Computed values

amorphous InGaZnO4 (a-InGaZnO4), Ga atom (bonded to 5 O; to 4 O without the defect; 3.13 Å from the defect) at interstitial H (charge +1; as a hydroxyl; nearest metals Ga at 2.4 Å, Ga at 2.5 Å, Zn at 2.7 Å, Ga at 3.0 Å and Ga at 3.1 Å) / r2SCAN meta-GGA (remark: such values missed their lab check; a learned potential made the glass) / ⁷¹Ga QCC (C_Q) 8.5 MHz / η (EFG) 0.13